Simulation summary

Calculations on the recoil ejection of H from the surface of rearranged form of bare monoclinic HfO2(001), then modified (added HCl: 0.9 per nm²) (outermost H atom with 1 H-O bond to the surface, recoil along the outward surface normal, 1.06 nm² cell, 0 K) with RPBE on r²SCAN geometries (remark: not checked against measurements) yield a frozen-atom removal energy (to take neutral H far away with every atom frozen) of 5.05 eV.
With PBEsol on r²SCAN geometries, we obtain for the recoil ejection of SiF3 from the surface of HF-modified H:Si(100)-(2×1) (5.1 added HF/nm², originally one H per dimer atom) (whole SiF3 group kicked along the outward surface normal, 1 Si–Si bond to the surface, group's Si atom 1.48 Å below the topmost atom, 1.18 nm² cell, 0 K) (remark: the same calculation in r2SCAN missed its lab check on differences between elements' cohesive energies) a frozen-atom removal energy (to take neutral SiF3 far away with every atom frozen) of 3.32 eV.